Simulation summary

- orthorhombic GdPdP (Pnma): r²SCAN heat of formation -1.3 eV/atom
- tetragonal CaCdO₂ (I4₁/amd): r²SCAN heat of formation -2.3 eV/atom
- orthorhombic TaCoP (Pnma): r²SCAN heat of formation -0.8 eV/atom
- monoclinic Na₆Ni₃O₁₀ (C2/m): r²SCAN heat of formation -1.2 eV/atom